## MoCr₃H₄ in P6₃/mmc
DFT (PBEsol) results
theoretical VBM–CBM gap: 0.00 eV

## GeTc₂O₆ in P3̄1m
r2SCAN meta-GGA results
theoretical VBM–CBM gap: 1.45 eV

## InW₂N₅ in Cccm
r2SCAN meta-GGA results
theoretical VBM–CBM gap: 1.80 eV

## FeIrO3 in P63/mmc
HSE06 hybrid DFT results
theoretical VBM–CBM gap: 1.13 eV